Calculated properties

Crystal & Space group & System & Functional & Remark & Maximum local spin moment [μB] \\
\hline
CsRbHgTe & F-43m, no. 216 & point defect Sb_Te, 1 of 8 replaced & HSE06 & doubtful: differences from other cells or methods may come from unequal k-meshes, smearings or other settings & 0.449 \\
CoC4N2H4Cl2 & - & two-dimensional crystal & r2SCAN+rVV10 & doubtful: the cell isn't fully relaxed & 2.595 \\
Zn2SiO4-V & Imma, no. 74 & point defect Ni_Si, 1 of 4 replaced & r2SCAN & - & 1.956 \\
Li2MgCoF6 & R3 & neutral F vacancy (site 1 of 2), 40-atom cell & r2SCAN & doubtful: the cell's symmetry or starting geometry may have kept it from a lower structure & 2.606 \\
MnGa2S3Te & P1, no. 1 & - & r2SCAN+rVV10 & - & 4.359 \\
Cu3N & Pm-3m & Cr substituting for Cu, 2.08% Cr & HSE06 & doubtful: differences from other cells or methods may come from unequal k-meshes, smearings or other settings & 3.511 \\
KGdPdO3 & C2/m, no. 12 & (100) face, film thickness 18.8 Å & TASK & - & 6.749 \\
CoPbO6At & P312, no. 149 & (11-20) face, film thickness 7.8 Å & PBEsol & doubtful: the cell isn't fully relaxed & 1.163 \\